1. GaN, B–Li complex (B$_{\mathrm{Ga}}$–Li$_{\mathrm{Ga}}$), charge -1, spin 1/2, about C1 symmetry, nucleus: Ga with 4 N at 1.93 to 2.00 Å, 4.38 Å from the atom with the most spin: HSE06 (remark: the isotropic part lacks core polarization) gallium-69 hyperfine parameter along the principal axis of weakest coupling 21.5 MHz, ⁶⁹Ga A-tensor eigenvalue of intermediate magnitude 21.5 MHz, ⁶⁹Ga A-tensor eigenvalue of largest magnitude 42.0 MHz
2. zinc-blende GaAs [F-43m], interstitial W, charge +1, spin 1/2, about C3v symmetry, nucleus: Ga with 4 As at 2.40 to 2.59 Å and 1 W at 2.58 Å, 2.58 Å from the atom with the most spin, mean of 3 alike: HSE06 (remark: the isotropic part lacks core polarization) gallium-69 hyperfine parameter along the principal axis of weakest coupling -49.6 MHz, ⁶⁹Ga A-tensor eigenvalue of intermediate magnitude -52.3 MHz, ⁶⁹Ga A-tensor eigenvalue of largest magnitude -56.4 MHz
3. beta-Ga2O3 [C2/m], Si on Ga's site next to Ti on Ga's site, charge +1, spin 1/2, on the Ga site with 4 O at a mean 1.84 Å and the Ga site with 6 O at a mean 2.00 Å, about Cs symmetry, nucleus: Ga with 6 O at 1.93 to 2.08 Å, 3.07 Å from the atom with the most spin, mean of 2 alike: HSE06 (remark: the isotropic part lacks core polarization) gallium-69 hyperfine parameter along the principal axis of weakest coupling 121 MHz, ⁶⁹Ga A-tensor eigenvalue of intermediate magnitude 122 MHz, ⁶⁹Ga A-tensor eigenvalue of largest magnitude 126 MHz
4. zinc-blende GaP [F-43m], Nb on Ga's site, charge +1, spin 1/2, about D2d symmetry, nucleus: Ga with 4 P at 2.35 to 2.38 Å, 3.91 Å from the atom with the most spin, mean of 8 alike: HSE06 (remark: the isotropic part lacks core polarization) gallium-69 hyperfine parameter along the principal axis of weakest coupling 78.5 MHz, ⁶⁹Ga A-tensor eigenvalue of intermediate magnitude 78.5 MHz, ⁶⁹Ga A-tensor eigenvalue of largest magnitude 91.6 MHz